SiO₂(101) (α-cristobalite, single SiOH: 4.9 nm⁻²), C atom (in a molecule with no bond to the surface; bonded to 3 H and C) of intact adsorbed HexSH, coverage 0.61 × 10¹⁴ cm⁻² by r2SCAN ΔSCF on r2SCAN+rVV10 geometries (remark: its lab check passed, but had no case like this) → C 1s core-level binding energy (CLBE, from the surface's pre-adsorption vacuum level, aligned to one measured peak) 289.61 eV